Simulation summary

Task: estimate the rev-vdW-DF2 result for the reaction Al(CH3)I2* → Al(CH3)I* + I* on Al-terminated θ-CuAl2(001).
Answer: breaking Al-I bond distance at the TS 3.50 Å, absolute value of the transition-state imaginary frequency, frozen slab 60 cm^-1, transition-state net Bader charge of the adsorbate -1.16 e and ZPVE correction to the forward barrier height -0.02 eV

Task: estimate the rev-vdW-DF2 result for the reaction Al(N(CH3)2)I* → Al(N(CH3)2)* + I* on Al/Sc-terminated Al3Sc(111).
Answer: breaking Al-I bond distance at the TS 3.10 Å, absolute value of the transition-state imaginary frequency, frozen slab 52 cm^-1, transition-state net Bader charge of the adsorbate -0.63 e and ZPVE correction to the forward barrier height -0.03 eV

Task: estimate the rev-vdW-DF2 result for Al(C₂H₅)I(a) → Al(C₂H₅)(a) + I(a) on the Al-terminated (110) face of Al₃Ta (remark: the saddle has no imaginary mode on a rigid slab).
Answer: breaking Al-I bond distance at the TS 4.97 Å and ZPVE correction to the forward barrier height -0.01 eV

Q: What does rev-vdW-DF2 give for AlHI(ads) → AlH(ads) + I(ads) on the Mo(110) surface?
A: The breaking Al-I bond distance at the TS is 3.50 Å, the absolute value of the transition-state imaginary frequency, frozen slab is 53 cm^-1, the transition-state net Bader charge of the adsorbate is -0.25 e and the ZPVE correction to the forward barrier height is 0.00 eV.

Task: estimate the rev-vdW-DF2 result for AlI₃(ads) → AlI₂(ads) + I(ads) on the Cu(111) surface (remark: it probably has a faster way to split).
Answer: breaking Al-I bond distance at the TS 3.50 Å, absolute value of the transition-state imaginary frequency, frozen slab 62 cm^-1, transition-state net Bader charge of the adsorbate 0.15 e and ZPVE correction to the forward barrier height -0.01 eV

Task: estimate the rev-vdW-DF2 result for the dissociation of adsorbed AlFI₂ into adsorbed AlFI and I on the Al/Ir-terminated IrAl(110) surface.
Answer: breaking Al-I bond distance at the TS 3.24 Å, absolute value of the transition-state imaginary frequency, frozen slab 22 cm^-1, transition-state net Bader charge of the adsorbate 0.43 e and ZPVE correction to the forward barrier height -0.01 eV

Q: What does rev-vdW-DF2 give for the reaction AlI3* → AlI2* + I* on Al-terminated Al3Ti(110) (remark: it probably has a faster way to split)?
A: The breaking Al-I bond distance at the TS is 3.01 Å, the absolute value of the transition-state imaginary frequency, frozen slab is 14 cm^-1, the transition-state net Bader charge of the adsorbate is -1.22 e and the ZPVE correction to the forward barrier height is 0.00 eV.